Calculated properties

## Si(110), with one H on each top Si atom, band of the bend of SiH bonded to three Si (2 modes per cell) at the reacting site before the step Si-H* + HfCl4 → Si-HfCl3* + HCl, 1.3 nm² cell
PBEsol results
harmonic wavenumber (intensity-weighted mean): 591 cm-1